At the MS1 level, S replacing Cl (S_Cl) in Rb2AgCoCl6 in Fm-3m (1 in 24) (remark: doubtful: it includes the strain energy of another functional's geometry) shows an energy of substitution of 3.52 eV.
At the N12 level, the (311) surface of diamond cubic Si in Fd-3m (6.6 Å film, hydrogen-capped) shows an E_vac − E_CBM of 3.08 eV.
According to HSE, the (100) surface of Ag5Zn2Ga4 in C2/m (9.2 Å film) has an average DOS within approximately ±0.2 eV of the Fermi level of 0.299 states/eV per atom.
At the SG4 level, the (11-20) surface plane of InAl4N2P3 in R3m (5.5 Å film) (remark: doubtful: it includes the strain energy of another functional's geometry) shows a surface energy per unit area of 0.90 J/m2.
According to rev-vdW-DF2, an isolated sheet of Li2PdI6 in P-31m (2 layers) has an E_vac − E_CBM of 5.45 eV.
According to GW (G0W0@r²SCAN), Na substituting for Li in LiCl2 in P-1 (1 in 8) has a theoretical widest DOS gap near the Fermi level E_F of 6.090 eV and a theoretical ε(lowest unoccupied) − ε(highest occupied) of 6.090 eV.
According to r²SCAN, a neutral Al antisite on the In site (Al_In) (site 1 of 3) in In3Ga4AlAs8 in Amm2 (32-atom cell) has an avg. 1NN radial relaxation around the defect (+ outward, − inward) of -0.130 Å and a maximum host-atom displacement of 0.132 Å.
At the GGA-PBEsol level, ScAg2InO4 in P-3m1 shows a directionally averaged hole effective mass (harmonic mean) of 0.694 m_e, a Voigt–Reuss–Hill shear modulus of 35.78 GPa, a polycrystalline Young's modulus (Hill) of 98.36 GPa, a C11 of 190.3 GPa and a C12 of 71.55 GPa.
According to HSE, NbMo2 in Fd-3m has an average DOS within approximately ±0.4 eV of the Fermi level of 0.801 states/eV per atom.
At the LDA level, an isolated sheet of MoVTe4 in Cm (3 layers) (remark: doubtful) shows a workfunction of 4.99 eV.
According to HSE, the (10-10) surface plane of MgFe2 in P63/mmc (8.3 Å film) has a net magnetic moment μ of 1.83 μ_B/atom.
At the r²SCAN level, Ca replacing Sr (Ca_Sr) in SrMgPdZn in R3m (1 in 13) shows a unit-cell edge length a of 4.569 Å, a lattice constant c of 16.15 Å, an average distance from the dopant site to its 14 nearest neighbors of 3.503 Å and a volume change per atom of -0.635 %.
At the SevenNet-l3i5 (machine-learned potential) level, Hf2NbC3 in P-3m1 shows a volume per atom of 12.1 Å^3/atom.
At the r²SCAN level, a neutral In vacancy defect (Vac_In) in PdAu3Cu2In3 in P-62m (27-atom cell) shows an avg. 1NN radial relaxation around the defect (+ outward, − inward) of -0.103 Å and a maximum host-atom displacement of 0.272 Å.
At the WC level, ZrTi2Pt9 in P-3m1 shows a theoretical E_gap of 0.00 eV.
At the HSE level, the (010) surface of La2Co2Ge2N in C2/m (7.9 Å film) shows a theoretical E_gap of 0.00 eV.
According to GGA-PBEsol, neutral interstitial H (H_i) in FeIr7 in Fm-3m (32-atom cell) has a maximum host-atom displacement of 0.079 Å.
According to r²SCAN, a film, in (001) orientation, of Pt3AgCu8 (about 13 Å thick ({111} on the underlying cubic axes), with Ni for the outermost Cu) has an electron spin polarization in an energy window around E_F of -33.64 %.
According to PBEsol+U, the (001) surface plane of NaCuF3 in Pnma (5.4 Å film) (remark: doubtful: the run may have ended in a false, metastable or unconverged electronic or spin state) has a largest atomic spin magnetic moment of 0.000 μB.
According to GGA-PBEsol, a neutral Mg vacancy defect (Vac_Mg) (next to 4 Pd) in Mg4Pd2Sn5 in P2/m (33-atom cell) has an average DOS within approximately ±0.4 eV of the Fermi level of 0.403 states/eV per atom.
According to r²SCAN+rVV10, the (11-20) surface plane of LuScO2 in R-3m (8.6 Å film) has a surface energy per unit area of 1.40 J/m2.
At the PBEsol+DMFT level, Co substituting for In (site 1 of 2) in InSb in Cmcm (16.7% Co) shows a maximum PM-phase persistent d-shell moment of 0.465 μB and an instantaneous d-shell moment (maximum over sites) of 1.470 μB.
At the MVS level, Nb4W2C5 in C2 shows an average DOS within approximately ±0.4 eV of the Fermi level of 0.373 states/eV per atom.
According to r²SCAN+rVV10, the (110) surface plane of Tl4ZrTe4 in C2/m (16.2 Å film) has an E_vac − E_CBM of 3.73 eV.